Simulation summary

Crystal & Symmetry & Method & Shear modulus [GPa] & Young's modulus of elasticity [GPa] & Poisson ratio (ν) & Crystal density [g/cm³] & Bulk modulus under hydrostatic loading [GPa] & Universal elastic anisotropy index \\
\hline
monoclinic ScMoO2 & C2/c, monoclinic & r2SCAN+U & 64.3 & 167 & 0.30 & 5.14 & 137 & 1.3 \\
Dion–Jacobson RbLaTa2O7 & - & r²SCAN & 31.9 & 85.2 & 0.34 & 6.87 & 81.7 & 13 \\
Ba2Au3GaSb4 & P-4m2 & r2SCAN+rVV10 & 20.5 & 55.6 & 0.36 & 8.86 & 66.0 & 0.87 \\
tetragonal LaY2In3 & P4/mmm, tetragonal & r²SCAN & 25.2 & 66.0 & 0.31 & 6.56 & 58.0 & 3.6 \\